* WMo3 (Cmmm), (010) surface, 11.1 Å film: WC (remark: doubtful) average DOS within approximately ±0.2 eV of the Fermi level 0.711 states/eV per atom
* Ca2NI(11-20) slab (R-3m, No. 166), 5.6 Å thick: HSE06@PBE calculated band gap 1.54 eV
* ZrHfSr2O6 (P4/mbm, No. 127), point defect Zr(Hf)[0], 40-atom supercell: PBE mean outward NN displacement Δr around the defect 0.014 Å, largest displacement magnitude among host-lattice atoms 0.022 Å
* AlLiBr4(100) slab (Cmmm, No. 65), 16.8 Å thick: HSE06@PBE E_vac − E_CBM 4.98 eV
* α-quartz SiO2 (P3221): revPBE+D3(BJ) calculated band gap 6.01 eV; vs experimental value: band gap = 9.0 eV (quartz, approximate)
* Co2B(101) slab (I4/mcm, No. 140), 8.0 Å thick: PBEsol average nearest-neighbor distance 2.047 Å, film thickness t from the outermost nuclear positions 6.717 Å, minimum nearest-neighbour distance 2.007 Å
* Zn3Mg2Te5 (R3m, No. 160): HSE06+D3(BJ)-ATM calculated band gap 2.43 eV
* ZrHf3Se2S2Te4 (Cm, No. 8): PBE average DOS within approximately ±0.4 eV of the Fermi level 0.214 states/eV per atom
* NbTaLi8K2O10 (P1, No. 1): vdW-DF2 (remark: doubtful) conduction-band effective mass 7.78 m0
* hexagonal MoP(11-20) slab, 6.4 Å thick: PET-MAD-S 1.6 (machine-learned potential) surface energy γ 2.50 J m-2
* AlNaSi(100) slab (P4/nmm, No. 129), 16.4 Å thick: PBE+D3(BJ) work function φ 3.56 eV
* Si5Ge3 (P-43m, No. 215): PBEsol V/N 20.9 Å3/atom
* perovskite YTiO3 (Pnma), (100) surface, 8.6 Å film: SevenNet-0 (machine-learned potential) surface energy γ 0.98 J m-2
* Sb2PS2 (C2/m, No. 12): PET-OMAD-S (machine-learned potential) V/N 22.3 Å3/atom
* Cd12Se9TeS2 (Cm, No. 8): Stillinger-Weber (force field) shear sound speed (polycrystalline) 2.364 km s⁻¹, Debye temperature from elastic wave velocities 258.4 K
* TiHfO4(001) slab (P2/c, No. 13), 10.2 Å thick: HSE06 calculated direct band gap 3.746 eV